{"formula": "COOH* dissociation to CO2* + H* on the Ti5Si3(0001) surface exposing both Si and Ti", "xc": "r2SCAN+rVV10//rev-vdW-DF2", "remark": "the same calculation in rev-vdW-DF2 missed its lab check; run without spin, with rev-vdW-DF2's change with spin added; the program warned about an electronic state", "barrier height from the adsorbed reactant to the transition state [eV]": 0.78}
{"formula": "CHCHCCHC* dissociation to CHCHCCC* + H* on the CoSi2(110) surface exposing both Co and Si", "xc": "r2SCAN+rVV10//rev-vdW-DF2", "remark": "the same calculation in rev-vdW-DF2 missed its lab check", "barrier height from the adsorbed reactant to the transition state [eV]": 1.07}
{"formula": "the reaction MoH2(Cp)* → MoH2* + (Cp)* on Si-terminated Mo5Si3(110)", "xc": "rev-vdW-DF2", "remark": "this method missed its lab check; the saddle has no imaginary mode on a rigid slab; the barrier may be far too high, as the path may not begin at the reactant's lowest pose", "barrier height from the adsorbed reactant to the transition state [eV]": 2.46}
{"formula": "CH3OH* → CH3O* + H* on Ir(111) already carrying 2.9 × 10¹⁴ PF3/cm²", "case": "periodic surface cell of 1.03 square nanometres", "xc": "RPBE//rev-vdW-DF2", "barrier height from the adsorbed reactant to the transition state [eV]": 1.08, "reverse Ea relative to isolated adsorbed products [eV]": 0.66, "ETS(covered) − ETS(clean), both relative to the gas phase [eV]": 0.29}
{"formula": "reaction MoCp2Cl2* → MoCp2Cl* + Cl* on Mo(110) precovered with 9.1 NH per nm²", "case": "periodic surface cell of 1.75 square nanometres", "xc": "rev-vdW-DF2", "remark": "this method missed its lab check on clean surfaces' barriers; the layer rearranges into a higher form than its reference, and a lower one may exist; an adsorbed state may be short-lived; the layer has a lower arrangement that the search missed", "barrier height from the adsorbed reactant to the transition state [eV]": 0.07}
{"formula": "reaction chd* → cyclo[CH2CHCHCHCHCH]* + H* on Ru(0001) precovered with 1.9 chd per nm²", "case": "1.59 nm² cell, chd: 1,3-cyclohexadiene", "xc": "RPBE//rev-vdW-DF2", "remark": "the reactant is unbound in this method, so this means little", "barrier height from the adsorbed reactant to the transition state [eV]": 0.16}
{"formula": "the reaction AlH(CH3)2* → AlH(CH3)* + CH3* on Al/Rh-terminated RhAl(110) precovered with 15.8 Al per nm²", "case": "1.01 nm² cell", "xc": "r2SCAN+rVV10//rev-vdW-DF2", "remark": "the same calculation in rev-vdW-DF2 missed its lab check on clean surfaces' barriers; the surface itself rearranges", "barrier height from the adsorbed reactant to the transition state [eV]": 0.17, "transition-state level on the energy profile, with the gas-phase reactant as zero [eV]": -1.37}
{"formula": "dissociation of adsorbed AlH2 into AlH* and H* on Al-terminated NiAl(100)", "xc": "optB88-vdW//rev-vdW-DF2", "remark": "the same calculation in rev-vdW-DF2 missed its lab check", "barrier height from the adsorbed reactant to the transition state [eV]": 0.31}
{"formula": "the reaction H2O2* → 2 OH* on Rh(111) precovered with 9.9 CO per nm²", "case": "1.01 nm² cell", "xc": "r2SCAN+rVV10//rev-vdW-DF2", "remark": "the same calculation in rev-vdW-DF2 missed its lab check on clean surfaces' barriers; the slab's lower magnetic state isn't used", "barrier height from the adsorbed reactant to the transition state [eV]": 0.12, "reverse Ea relative to isolated adsorbed products [eV]": 2.73}
{"formula": "the reaction Si3H8* → SiH3SiH2SiH2* + H* on Co/Si-terminated CoSi(100) precovered with 0.6 iPr-dad per nm²", "case": "1.56 nm² cell, iPr-dad: 1,4-diisopropyl-1,4-diazabutadiene", "xc": "rev-vdW-DF2", "remark": "this method missed its lab check on clean surfaces' barriers; an adsorbate has partly split; an adsorbed state may be short-lived; it may split as it lands", "barrier height from the adsorbed reactant to the transition state [eV]": 0.37}
{"formula": "the reaction HfCp(NH)Cl* → Hf(NH)Cl* + (Cp)* on Hf/N-terminated HfN(100)", "xc": "RPBE//rev-vdW-DF2", "remark": "the barrier may be too low, as DFT didn't follow the whole path; a much lower path may exist; DFT didn't follow the whole path", "barrier height from the adsorbed reactant to the transition state [eV]": 1.56}
{"formula": "the reaction AlH3(N(CH3)3)* → AlH2(N(CH3)3)* + H* on Al-terminated θ-CuAl2(001) precovered with 1.1 hfac per nm²", "case": "1.83 nm² cell, hfac: hexafluoroacetylacetonate", "xc": "r2SCAN+rVV10//rev-vdW-DF2", "remark": "the same calculation in rev-vdW-DF2 missed its lab check on clean surfaces' barriers", "barrier height from the adsorbed reactant to the transition state [eV]": 0.30, "transition-state level on the energy profile, with the gas-phase reactant as zero [eV]": -1.89}
{"formula": "the reaction Si3H8* → SiH3SiH2SiH2* + H* on Ru/Si-terminated CsCl-type RuSi(110) precovered with 14.4 Si per nm²", "case": "0.97 nm² cell", "xc": "r2SCAN+rVV10//rev-vdW-DF2", "remark": "the same calculation in rev-vdW-DF2 missed its lab check on clean surfaces' barriers", "barrier height from the adsorbed reactant to the transition state [eV]": 0.78, "transition-state level on the energy profile, with the gas-phase reactant as zero [eV]": 0.26}
{"formula": "the reaction Mo(NH3)(PF3)3* → Mo(NH3)(PF3)2* + PF3* on Mo/N-terminated β-Mo2N(001)", "xc": "optB88-vdW//rev-vdW-DF2", "remark": "the same calculation in rev-vdW-DF2 missed its lab check; a lower path, on which other bonds change too, may exist; only an estimate, as no saddle converged", "barrier height from the adsorbed reactant to the transition state [eV]": 0.48}
{"formula": "reaction Ni(iPr-dad)2* → Ni(iPr-dad)* + iPr-dad* on Ni/Si-terminated NiSi(111) precovered with 2.6 Si per nm²", "case": "1.54 nm² cell, iPr-dad: 1,4-diisopropyl-1,4-diazabutadiene", "xc": "optB88-vdW//rev-vdW-DF2", "remark": "the same calculation in rev-vdW-DF2 missed its lab check on clean surfaces' barriers; the saddle has no imaginary mode on a rigid slab; the surface itself rearranges; DFT didn't follow the whole path", "barrier height from the adsorbed reactant to the transition state [eV]": 0.56, "transition-state level on the energy profile, with the gas-phase reactant as zero [eV]": -1.52}
{"formula": "the reaction CH2CNH* → CHCNH* + H* on Pt(111)", "xc": "rev-vdW-DF2", "remark": "this method missed its lab check", "barrier height from the adsorbed reactant to the transition state [eV]": 0.79, "transition-state level on the energy profile, with the gas-phase reactant as zero [eV]": -1.24}
{"formula": "reaction TiCpCl3* → Ti(cyclo[CCHCHCHCH])Cl3* + H* on Al-terminated Al3Ti(110) precovered with 2.9 CH3CH(CH2)CH3 per nm²", "case": "periodic surface cell of 1.4 square nanometres", "xc": "RPBE//rev-vdW-DF2", "remark": "the program warned about an electronic state; the layer rearranges into a higher form than its reference, and a lower one may exist; the search may have missed a lower arrangement of the layer; the reactant is unbound in this method, so this means little", "barrier height from the adsorbed reactant to the transition state [eV]": 2.20}
{"formula": "reaction Ru(dmbd)(CO)3* → Ru(CH3C(CH2)C(CH2)CH2)(CO)3* + H* on Al-terminated RuAl(100) precovered with 22.3 Ru per nm²", "case": "1.61 nm² cell, dmbd: 2,3-dimethylbutadiene", "xc": "rev-vdW-DF2", "remark": "this method missed its lab check on clean surfaces' barriers; an adsorbed state may be short-lived; it may split as it lands; the search may have missed a lower arrangement of the layer", "barrier height from the adsorbed reactant to the transition state [eV]": 0.28}
{"formula": "the reaction SiH2Cl2* → SiHCl2* + H* on Si-terminated TaSi2(10-12) precovered with 9.2 Cl per nm²", "case": "1.53 nm² cell", "xc": "RPBE//rev-vdW-DF2", "remark": "the surface itself rearranges; the layer rearranges into a lower form than its reference; it may split as it lands; the layer has a lower arrangement that the search missed; the barrier may be too high, as the path starts above the reactants' lowest state; counts from the reactant's rearranged layer; the top may be too high, as its layer is in a higher form than the reactant's; may include a further rebuilding of the surface; the layer is metastable; the reactant is unbound in this method, so this means little", "barrier height from the adsorbed reactant to the transition state [eV]": 3.31}